{"formula": "rhombohedral ZnInGaO₄ (zinc indium gallium oxide)", "sg": "R3m", "case": "gold-for-indium substitution (AuIn), ordered approximant, zero net defect charge", "xc": "HSE06", "remark": "its small supercell probably lowers the symmetry", "nearest-neighbor Au–O distance (4 O atoms) [Å]": 2.04, "Au–O bond-stretching force constant (4 nearest O neighbours) [eV/Å²]": 11.0, "d(Au–O) for the 5th nearest O atom [Å]": 2.60, "k_stretch(Au–O) for the 5th nearest O [eV/Å²]": 1.2, "d(Au–O) for the 6th nearest O atom [Å]": 2.63, "k_stretch(Au–O) for the 6th nearest O [eV/Å²]": 0.9}